Computed values

Task: estimate the HISS result for interstitial-type O defect near the boundary of non-crystalline HfO$_{2}$ on non-crystalline InGa$_{3}$Zn$_{2}$O$_{8}$ (at a depth of 4.1 Å in amorphous HfO$_{2}$ from interface 2, bonded to 2 Hf + 1 O for q = 0 and to 5 Hf for q = -2) (remark: one site in one model; a metastable level in HSE06; its depth differs with its charge; the same calculation in HSE06 missed its lab check).
Answer: (0/-1) charge transition level above the a-InGa$_{3}$Zn$_{2}$O$_{8}$ VBM 2.69 eV